First-principles data

r2SCAN + transition-state theory with r2SCAN vibrations gives Rh2Si [Pnma] (0.2 at.% excess Rh) (remark: this method missed its lab check on diffusion in compounds; a lower path may exist) a Arrhenius activation energy at 300 °C of the net-transport (not tracer) diffusivity of Rh (along a) of 3.39 eV, a log10 of the net-transport (not tracer) diffusivity of Rh in cm²/s at 100 °C (along a) of -44.8, a log10 of the net-transport (not tracer) diffusivity of Rh in cm²/s at 300 °C (along a) of -29.8, a log10 of the net-transport (not tracer) diffusivity of Rh in cm²/s at 400 °C (along a) of -25.4, a prefactor of the net-transport (not tracer) diffusivity of Rh (along a) of 0.8 cm²/s and an activation volume of the net-transport (not tracer) diffusivity of Rh (along a) of 1.02 atomic volumes.
r2SCAN + transition-state theory with r2SCAN vibrations gives orthorhombic Rh1 Si1 [Pnma] (0.2 at.% Si-rich) (remark: this method missed its lab check on diffusion in compounds; a lower path may exist) a Arrhenius activation energy at 300 °C of the net-transport (not tracer) diffusivity of Rh (along b) of 2.84 eV, a log10 of the net-transport (not tracer) diffusivity of Rh in cm²/s at 100 °C (along b) of -42.8, a log10 of the net-transport (not tracer) diffusivity of Rh in cm²/s at 300 °C (along b) of -29.4, a log10 of the net-transport (not tracer) diffusivity of Rh in cm²/s at 400 °C (along b) of -25.7, a prefactor of the net-transport (not tracer) diffusivity of Rh (along b) of 4e-05 cm²/s and an activation volume of the net-transport (not tracer) diffusivity of Rh (along b) of 1.11 atomic volumes.